DFT results

We ran PET-OMAD-S (machine-learned potential) on a (100) slab of Al3Sb2P in I-4m2, #119 (4.2 Å thick film) and found that its γ_surf is 0.6 J/m2.